Q: What does r²SCAN give for HfNiPtRh [Pmmm]?
A: The theoretical band gap including spin-orbit coupling is 0.00 eV.

Task: estimate the r²SCAN result for Pd₃SbSn [Cm].
Answer: theoretical band gap including spin-orbit coupling 0.00 eV

Task: estimate the r²SCAN result for CeHg₄Mg₂Pu [R3̄m].
Answer: theoretical band gap including spin-orbit coupling 0.00 eV

Q: What does r²SCAN give for Ga₂MnPt₂ [Pmmn]?
A: The theoretical band gap including spin-orbit coupling is 0.00 eV.

Q: What does r²SCAN give for Cu₃Hf₂Pt [P4mm]?
A: The theoretical band gap including spin-orbit coupling is 0.00 eV.

Task: estimate the r²SCAN result for SrCuAuP [P4/nmm].
Answer: theoretical band gap including spin-orbit coupling 0.00 eV

Task: estimate the r²SCAN result for Hf₂Rh₂Zr₇ [C2/m].
Answer: theoretical band gap including spin-orbit coupling 0.00 eV

Task: estimate the r²SCAN result for Ca3ZnAl3Sn2 [P-62m].
Answer: theoretical band gap including spin-orbit coupling 0.00 eV

Task: estimate the r²SCAN result for AuCa₃Ni₈ [R3m].
Answer: theoretical band gap including spin-orbit coupling 0.00 eV

Q: What does r²SCAN give for Ba3Pd9Sn2 [Immm]?
A: The theoretical band gap including spin-orbit coupling is 0.00 eV.

Q: What does r²SCAN give for Mn2PdPt3 [Pmc21]?
A: The theoretical band gap including spin-orbit coupling is 0.00 eV.

Q: What does r²SCAN give for Ni₂Sb₃Te [Pm]?
A: The theoretical band gap including spin-orbit coupling is 0.00 eV.